DFT results

Q: What does DFT (r2SCAN) give for Na2PdP (space group R3m, No. 160)?
A: The net moment is 0.00 μB/atom.

Q: What does r²SCAN+rVV10 give for SrNi2O5 (space group C2/c, No. 15)?
A: The net moment is 0.00 μB/atom.

Task: estimate the DFT-LDA result for orthorhombic perovskite calcium manganite.
Answer: net moment 0.00 μB/atom

Q: What does r²SCAN+U give for NaLiFeO3 (space group C2/c, No. 15)?
A: The net moment is 0.00 μB/atom.